When Si: the Si(001) surface with 2 B and 4 H added, structure 787728 is calculated with PBEsol, the energy change from the start is -4.34 eV.